{"compound": "zinc blende gallium arsenide", "space_group": "No. 216", "system": "F at the As position, charge +1, spin 1/2, about Cs symmetry, nucleus: As with 4 Ga at 2.45 to 2.48 Å, 2.48 Å from the atom with the most spin", "method": "DD-PBE0 on HSE06 geometries", "remark": "this charge is never the stable one; the isotropic part lacks core polarization", "⁷⁵As isotropic hfcc [MHz]": 52.0, "axial hyperfine interaction parameter b for ⁷⁵As (where A∥ = a + 2b) [MHz]": 10.6}